Task: estimate the MACE-MPA-0 (machine-learned potential) result for orthorhombic CoAgSi2 (space group Pmc21) (remark: doubtful: it relaxed to a cell whose proportions differ from the given one's by over 8%).
Answer: polycrystalline shear modulus in the Voigt-Reuss-Hill approximation 42.00 GPa and Hill-averaged Young's modulus 112.7 GPa

Q: What does PET-MAD-S 1.6 (machine-learned potential) give for trigonal CdZn5STe5 (space group P3m1)?
A: The polycrystalline shear modulus in the Voigt-Reuss-Hill approximation is 21.83 GPa, the Hill-averaged Young's modulus is 56.83 GPa, the second-order elastic constant C11 is 76.82 GPa, the second-order elastic constant C12 is 33.90 GPa, the second-order elastic constant C13 is 27.95 GPa and the second-order elastic constant C33 is 97.09 GPa.

Q: What does PW91 give for B3 ZnO?
A: The polycrystalline shear modulus in the Voigt-Reuss-Hill approximation is 41.43 GPa, the Hill-averaged Young's modulus is 112.2 GPa and the energy relative to wurtzite is 6.85 meV per atom.
When ZnO (P63mc) is measured, the Young's modulus is 124 GPa (298 K). When ZnO (zincite, P63mc) is measured, the shear modulus is 46.8 GPa (single crystal, 298 K).

Q: What does SevenNet-l3i5 (machine-learned potential) give for hexagonal ordered Si0.5Ge0.5 (space group P63/mmc)?
A: The polycrystalline shear modulus in the Voigt-Reuss-Hill approximation is 22.36 GPa, the Hill-averaged Young's modulus is 61.85 GPa, the ΔE (vs. Imm2 phase) is 257.7 meV per atom, the Hill-averaged Poisson ratio is 0.383, the polycrystalline P-wave velocity is 5.028 km/s and the polycrystalline shear wave velocity is 2.192 km/s.

Task: estimate the PET-OMat-S (machine-learned potential) result for tetragonal K2SbNbO6 (space group P4/mmm).
Answer: polycrystalline shear modulus in the Voigt-Reuss-Hill approximation 109.7 GPa, Hill-averaged Young's modulus 265.8 GPa, second-order elastic constant C11 345.8 GPa, second-order elastic constant C12 58.41 GPa, second-order elastic constant C13 56.68 GPa and second-order elastic constant C33 344.6 GPa

Task: estimate the MACE-MPA-0 (machine-learned potential) result for tetragonal HfNbC2 (space group P4/mmm).
Answer: polycrystalline shear modulus in the Voigt-Reuss-Hill approximation 197.0 GPa, Hill-averaged Young's modulus 485.1 GPa, second-order elastic constant C11 564.7 GPa, second-order elastic constant C12 212.7 GPa, second-order elastic constant C13 132.6 GPa and second-order elastic constant C33 622.6 GPa

Task: estimate the MACE-MPA-0 (machine-learned potential) result for hexagonal LiGaC (space group P63/mmc).
Answer: polycrystalline shear modulus in the Voigt-Reuss-Hill approximation 21.40 GPa, Hill-averaged Young's modulus 58.70 GPa, second-order elastic constant C11 216.8 GPa, second-order elastic constant C12 186.7 GPa, second-order elastic constant C13 7.74 GPa and second-order elastic constant C33 65.19 GPa

Q: What does PET-OMat-S (machine-learned potential) give for vacancy-ordered double perovskite Cs2PtCl6?
A: The polycrystalline shear modulus in the Voigt-Reuss-Hill approximation is 6.75 GPa, the Hill-averaged Young's modulus is 16.96 GPa, the second-order elastic constant C11 is 19.23 GPa, the second-order elastic constant C12 is 7.80 GPa, the second-order elastic constant C44 is 7.54 GPa and the Hill-averaged Poisson ratio is 0.257.

Task: estimate the DFT (PBEsol) result for monoclinic InAl2AsBi2 (space group Cm) (remark: doubtful).
Answer: polycrystalline shear modulus in the Voigt-Reuss-Hill approximation 23.33 GPa, Hill-averaged Young's modulus 60.08 GPa, Hill-averaged Poisson ratio 0.288, polycrystalline P-wave velocity 3.600 km/s, polycrystalline shear wave velocity 1.965 km/s and θ_D from elastic constants 209.3 K

Task: estimate the DFT (r2SCAN) result for zinc-blende Sn0.5Ge0.5.
Answer: polycrystalline shear modulus in the Voigt-Reuss-Hill approximation 36.02 GPa, Hill-averaged Young's modulus 88.86 GPa, ΔE (vs. Pmma phase) -42.48 meV per atom, Hill-averaged Poisson ratio 0.233, H_V (empirical estimate) 5.439 GPa and polycrystalline P-wave velocity 4.332 km/s

Q: What does DFT (PBEsol) give for hexagonal ordered Hg0.5Mg0.5Se (space group P63mc)?
A: The polycrystalline shear modulus in the Voigt-Reuss-Hill approximation is 14.05 GPa, the Hill-averaged Young's modulus is 38.46 GPa, the second-order elastic constant C11 is 70.75 GPa, the second-order elastic constant C12 is 43.43 GPa and the second-order elastic constant C13 is 33.92 GPa.

Task: estimate the PET-OMat-S (machine-learned potential) result for PdNi3Ge2Si2 (space group Pm).
Answer: polycrystalline shear modulus in the Voigt-Reuss-Hill approximation 54.84 GPa and Hill-averaged Young's modulus 145.7 GPa